DFT results

G0W0@r²SCAN predicts that monoclinic Ba₄YBi₂NbO₁₂ (space group No. 10) (gap: G0W0) has a calculated least direct gap by G0W0, before the exciton of 2.88 eV. G0W0@r²SCAN gives rhombohedral Na₆Tl(N₃)₇ (space group No. 148) (gap: G0W0) (remark: may be a smaller cell's indirect gap) a calculated least direct gap by G0W0, before the exciton of 6.61 eV. G0W0@r²SCAN gives rhombohedral Rb₇Na₃Er₄(IO₃)F₂₁ (space group No. 146) (gap: G0W0) (remark: 4f levels left out) a calculated least direct gap by G0W0, before the exciton of 8.50 eV. G0W0@r²SCAN predicts that Rb2ErCl5 (space group Pnma) (remark: 4f levels left out) has a calculated least direct gap by G0W0, before the exciton of 8.30 eV. G0W0@r²SCAN predicts that tetragonal SrO₂ (space group No. 139) (gap: G0W0) has a calculated least direct gap by G0W0, before the exciton of 5.91 eV. G0W0@r²SCAN predicts that GaAlH4SeSBrCl5 (space group P1) (gap: G0W0) has a calculated least direct gap by G0W0, before the exciton of 6.89 eV. G0W0@r²SCAN predicts that monoclinic Li₂Sn(OH)₆·2H₂O (space group No. 14) has a calculated least direct gap by G0W0, before the exciton of 7.95 eV. G0W0@r²SCAN gives triclinic In₄Ge(PF₆)₄BrF (space group No. 1) (gap: G0W0) a calculated least direct gap by G0W0, before the exciton of 7.63 eV. G0W0@r²SCAN gives NaDy2NbO6 (space group P21/c) (gap: G0W0) (remark: 4f levels left out) a calculated least direct gap by G0W0, before the exciton of 5.90 eV. G0W0@r²SCAN predicts that thortveitite-type Sc₂Si₂O₇ (gap: G0W0) has a calculated least direct gap by G0W0, before the exciton of 8.05 eV. G0W0@r²SCAN gives RaBr2 (space group Fm-3m) (gap: G0W0) a calculated least direct gap by G0W0, before the exciton of 6.91 eV. G0W0@r²SCAN predicts that triclinic LiDy₄Al₂TaO₁₂ (space group No. 2) (gap: G0W0) (remark: 4f levels left out) has a calculated least direct gap by G0W0, before the exciton of 6.60 eV. G0W0@r²SCAN gives triclinic NH₄Na₂Tl₃Be₂InAlF₁₄ (space group No. 1) (gap: G0W0) a calculated least direct gap by G0W0, before the exciton of 6.98 eV. G0W0@r²SCAN gives rhombohedral Rb₄NaEr₂(SeO₃)F₉ (space group No. 160) (gap: G0W0) (remark: 4f levels left out) a calculated least direct gap by G0W0, before the exciton of 8.47 eV. G0W0@r²SCAN predicts that tetragonal BaO₂ (space group No. 139) has a calculated least direct gap by G0W0, before the exciton of 4.72 eV. G0W0@r²SCAN gives In2(PCl3)(PF6)2 (space group R3) (gap: G0W0) a calculated least direct gap by G0W0, before the exciton of 7.74 eV. G0W0@r²SCAN gives β-GaAlO₃ (gap: G0W0) a calculated least direct gap by G0W0, before the exciton of 6.34 eV.